When a vanadium-for-Hf substitution in tetragonal HfTi4NbN6 (space group P4mm, No. 99) (1 out of 4) is calculated with PBEsol, the substitution energy is 1.24 eV.